DFT results

With r2SCAN+rVV10, we obtain for the (051) surface of Bi2As (Imma) a surface energy of 0.25 J/m².

With DFT (r2SCAN), we obtain for the (100) surface plane of MnAlSi (P4/nmm, #129) a surface energy of 1.66 J/m².

Calculations on the (01$\bar{1}$3) surface plane of Hf$_2$Ti$_3$NbC$_2$N$_4$ (P$\bar{3}$m1, #164) with DFT (PBEsol) yield a surface energy of 1.96 J/m².

Calculations on the (10$\bar{1}$7) surface plane of Pb$_4$Zr$_3$GeO$_{12}$ (R3m, #160) with DFT (r2SCAN) yield a surface energy of 0.92 J/m².

With r2SCAN+rVV10, we obtain for the (01-11) surface of Sn5As2Te2 (P-3m1) a surface energy of 0.45 J/m².

With DFT (r2SCAN), we obtain for the (103) surface plane of NbW$_2$GeSi$_5$ (I4mm, #107) a surface energy of 2.11 J/m².

Calculations on the (10$\bar{3}$) surface plane of ordered MgHf$_{0.5}$Zr$_{1.5}$N$_3$ (P$\bar{1}$, #2) with DFT (r2SCAN) yield a surface energy of 1.45 J/m².

With DFT (r2SCAN), we obtain for the (331) surface plane of YPb$_3$ (Pm$\bar{3}$m, #221) a surface energy of 0.48 J/m².